First-principles data

Calculations on Mg6Si2Sr in P4/mmm with r2SCAN meta-GGA yield a unscreened plasma energy of free electrons of 4.73 eV, a least unscreened plasma energy over polarisations of 4.50 eV, a lowest plasmon of 12.19 eV, a plasmonic quality −ε1/ε2 at 633 nm of 0.13, a sunlight absorbed by an opaque piece of 36 % and a daylight through a 10 nm film of 16 %.

With r²SCAN+rVV10, we obtain for Ta2PtSe4S2 in C2/m a unscreened plasma energy of free electrons of 2.07 eV, a least unscreened plasma energy over polarisations of 0.25 eV, a lowest plasmon of 21.02 eV, a sunlight absorbed by an opaque piece of 66 %, a daylight through a 10 nm film of 45 % and a width of hyperbolic range of 0.26 eV.

Calculations on CuGa4Y2Zn3 in P-4m2 with r2SCAN meta-GGA yield a unscreened plasma energy of free electrons of 5.29 eV, a least unscreened plasma energy over polarisations of 5.03 eV, a lowest plasmon of 13.93 eV, a plasmonic quality −ε1/ε2 at 633 nm of 0.05, a sunlight absorbed by an opaque piece of 39 % and a daylight through a 10 nm film of 21 %.

Calculations on Rh3Sc4 in R-3m with r2SCAN meta-GGA yield a unscreened plasma energy of free electrons of 3.72 eV, a least unscreened plasma energy over polarisations of 3.57 eV, a lowest plasmon of 10.83 eV, a plasmonic quality −ε1/ε2 at 633 nm of 0.22, a sunlight absorbed by an opaque piece of 44 % and a daylight through a 10 nm film of 33 %.

Calculations on Rh2SiSn in P21/c with r2SCAN meta-GGA yield a unscreened plasma energy of free electrons of 3.83 eV, a least unscreened plasma energy over polarisations of 2.61 eV, a lowest plasmon of 19.04 eV, a sunlight absorbed by an opaque piece of 49 %, a daylight through a 10 nm film of 26 % and a width of hyperbolic range of 0.00 eV.

Calculations on Au2Ga2Sc5 in Cmce with r2SCAN meta-GGA yield a unscreened plasma energy of free electrons of 2.19 eV, a least unscreened plasma energy over polarisations of 1.81 eV, a lowest plasmon of 13.39 eV, a plasmonic quality −ε1/ε2 at 633 nm of 0.37, a sunlight absorbed by an opaque piece of 42 % and a daylight through a 10 nm film of 36 %.

With r2SCAN meta-GGA, we obtain for Ba3Cu11 in Immm a unscreened plasma energy of free electrons of 3.84 eV, a least unscreened plasma energy over polarisations of 2.55 eV, a lowest plasmon of 7.21 eV, a plasmonic quality −ε1/ε2 at 633 nm of 0.49, a sunlight absorbed by an opaque piece of 38 % and a daylight through a 10 nm film of 36 %.

With r²SCAN+rVV10, we obtain for Br8KRuTl2 in P2/m a unscreened plasma energy of free electrons of 1.49 eV, a least unscreened plasma energy over polarisations of 1.24 eV, a lowest plasmon of 14.17 eV, a sunlight absorbed by an opaque piece of 79 %, a daylight through a 10 nm film of 77 % and a width of hyperbolic range of 0.00 eV.

With r2SCAN meta-GGA, we obtain for Mg2Ni5GeB2 in P4/mbm a unscreened plasma energy of free electrons of 4.22 eV, a least unscreened plasma energy over polarisations of 3.36 eV, a lowest plasmon of 15.12 eV, a plasmonic quality −ε1/ε2 at 633 nm of 0.17, a sunlight absorbed by an opaque piece of 41 % and a daylight through a 10 nm film of 30 %.

With r2SCAN meta-GGA, we obtain for Ho3Pt4 in R-3 a unscreened plasma energy of free electrons of 2.99 eV, a least unscreened plasma energy over polarisations of 2.84 eV, a lowest plasmon of 12.79 eV, a plasmonic quality −ε1/ε2 at 633 nm of 0.03, a sunlight absorbed by an opaque piece of 42 % and a daylight through a 10 nm film of 23 %.

With r2SCAN meta-GGA, we obtain for B2CoTa2 in Immm a unscreened plasma energy of free electrons of 3.09 eV, a lowest plasmon of 23.12 eV, a sunlight absorbed by an opaque piece of 43 %, a daylight through a 10 nm film of 27 % and a mean interband ε2 from 800 to 2500 nm of 51.

With r2SCAN meta-GGA, we obtain for Bi2RuSc3Zr3 in P-62m a unscreened plasma energy of free electrons of 2.01 eV, a least unscreened plasma energy over polarisations of 1.90 eV, a lowest plasmon of 15.26 eV, a sunlight absorbed by an opaque piece of 47 %, a daylight through a 10 nm film of 28 % and a width of hyperbolic range of 0.00 eV.

Calculations on InMg6Pt2 in Immm with r2SCAN meta-GGA yield a unscreened plasma energy of free electrons of 4.31 eV, a least unscreened plasma energy over polarisations of 4.16 eV, a lowest plasmon of 10.43 eV, a plasmonic quality −ε1/ε2 at 633 nm of 1.2, a sunlight absorbed by an opaque piece of 23 % and a daylight through a 10 nm film of 28 %.

With r2SCAN meta-GGA, we obtain for YMg3Ag2 in P6/mmm a unscreened plasma energy of free electrons of 4.39 eV, a least unscreened plasma energy over polarisations of 3.73 eV, a lowest plasmon of 2.93 eV, a width of clear window above plasmon of 0.00 eV, a plasmonic quality −ε1/ε2 at 633 nm of 0.54 and a sunlight absorbed by an opaque piece of 31 %.

Calculations on IrScZn in Cmcm with r2SCAN meta-GGA yield a unscreened plasma energy of free electrons of 4.26 eV, a least unscreened plasma energy over polarisations of 3.30 eV, a lowest plasmon of 13.29 eV, a plasmonic quality −ε1/ε2 at 633 nm of 0.11, a sunlight absorbed by an opaque piece of 42 % and a daylight through a 10 nm film of 32 %.

With r2SCAN meta-GGA, we obtain for LaCu2Sb2 in Cmcm a unscreened plasma energy of free electrons of 4.06 eV, a least unscreened plasma energy over polarisations of 1.35 eV, a lowest plasmon of 14.21 eV, a sunlight absorbed by an opaque piece of 46 %, a daylight through a 10 nm film of 28 % and a width of hyperbolic range of 0.28 eV.